First-principles data

Calculations on a Sb substitutional on As in zincblende aluminium arsenide (1-in-16 replacement) with PBE yield a lattice parameter a of 5.764 Å, a mean distance between the dopant and its 4 nearest neighbours of 2.633 Å and a relative change in mean atomic volume of 1.587 %.